First-principles data

Formula & System & Functional & Remark & Energy barrier for moving the defect-free domain wall over the same wall area [eV] \\
\hline
paired Y_Hf and V_O at the 180° DW on (010) in o-HfO2 (Pca2_1) & Pbca-type wall reversing the tetragonal pattern but keeping polar-layer registry, q = +1 complex involving a 3-coordinate O site, at (0, 0, 0) and (0.25, -0.25, -0.25) in the paraelectric parent cell, one per 53 Å² of wall, switching path with O going through the cation plane & PBEsol on r²SCAN+rVV10 geometries & not checked against measurements & 0.806 \\
Sc in place of Ti at the head-to-tail 90° domain wall on (101) in tetragonal PbTiO3 & charge -1, defect at (0.5, 0.5, 0.5) of the non-polar parent's cell, one defect per 89 Å² of wall & PBEsol on r²SCAN+rVV10 geometries & not checked against measurements; a lower bound & 0.047 \\
vacancy of O at the head-to-tail 90° domain wall on (101) in tetragonal PbTiO3 & charge state +2, defect at fractional coordinates (0, 0.5, 0.5) of the nonpolar parent cell, one defect per 89 Å² of domain wall & PBEsol on r²SCAN+rVV10 geometries & not checked against measurements; a lower bound & 0.047 \\
vacancy of O at the head-to-tail 90° domain wall on (011) in polar orthorhombic (Pca21) HfO2 & a twin that exchanges b and c, by the operation (a,c,b), charge 0, defect at (0.25, 0.75, 0.75) of the non-polar parent's cell, 3-fold O site, one defect per 74 Å² of wall, wall moving with oxygen staying in its cation tetrahedron & HSE06 on r²SCAN+rVV10 geometries & not checked against measurements & 0.060 \\
substitutional N on the O site at the 180° (11-20) domain wall of LiNbO3 (R3c) & for the Y wall, with a charge--1 defect at (0.875, 0.25, 0.625) in rhombohedral coordinates of the non-polar parent and a wall defect density of 1 per 82 Å² & LDA on r²SCAN+rVV10 geometries & not checked against measurements & 0.141 \\
Sr in place of Hf paired with a vacancy of O at the 180° domain wall on (010) in polar orthorhombic (Pca21) Hf0.5Zr0.5O2 & with the tetragonal pattern reversed and the polar layers in register, which is locally Pbca, cations ordered in planes that alternate along c, charge 0, defect at (0, 0, 0) and (0.25, -0.25, -0.25) of the non-polar parent's cell, 3-fold O site, one defect per 53 Å² of wall, wall moving with oxygen crossing the cation plane & HSE06 on r²SCAN+rVV10 geometries & not checked against measurements & 0.849 \\
O-bound H⁺ at the 180° DW on (010) in o-HfO2 (Pca2_1) & defect of charge +1 at the 3-coordinated O site (0.25, 0.75, 0.25) in paraelectric parent coordinates, one per 53 Å² of wall, tetragonal pattern unreversed, polar layers unshifted, oxygen staying within its cation tetrahedron as the wall advances & LDA on r²SCAN+rVV10 geometries & not checked against measurements & 0.191 \\
substitutional Si_Zr defect at the (100) 180° domain wall of Pca2_1 ZrO2 & same tetragonal distortion in both domains, no polar-layer offset, q = 0, defect at nonpolar parent coordinates (0, 0, 0), 51 Å² of DW per defect, DW motion without O leaving its cation tetrahedron & r²SCAN+rVV10 & not checked against measurements; depends on the cell's width & 0.171 \\
Al in place of Ti at the 180° domain wall on (100) in tetragonal BaTiO3 & with a and b clamped to SrTiO3, charge -1, defect at (0.5, 0.5, 0.5) of the non-polar parent's cell, one defect per 65 Å² of wall, wall moving held flat & HSE06 on r²SCAN+rVV10 geometries & not checked against measurements; may not be converged with the cell's length & 0.413 \\
paired La_Hf and V_O at the 180° DW on (100) in o-HfO2 (Pca2_1) & with the tetragonal pattern reversed and the polar layers in register, charge +1, defect at (0, 0, 0) and (-0.25, -0.25, -0.25) of the non-polar parent's cell, 3-fold O site, one defect per 51 Å² of wall, wall moving with oxygen crossing the cation plane & PBEsol on r²SCAN+rVV10 geometries & not checked against measurements & 0.103 \\
paired Y_Zr and V_O at the 180° DW on (010) in o-ZrO2 (Pca2_1) & tetragonal order retained and polar layers in registry across the DW, defect charge +1, sites (0, 0, 0) and (-0.25, -0.25, -0.25) of the nonpolar reference cell, O site coordination 3, 1 pair/54 Å² of DW, DW propagation by intra-tetrahedral O displacement & r²SCAN on r²SCAN+rVV10 geometries & not checked against measurements & 0.056 \\
Zn-for-Ga substitution at the (10-10) 180° domain wall of wurtzite-structure GaN & zigzag inversion domain boundary (IDB*), charge state q = -1, one defect per 99 Å² of wall, planar wall motion & HSE06 on r²SCAN+rVV10 geometries & not checked against measurements & 3.425 \\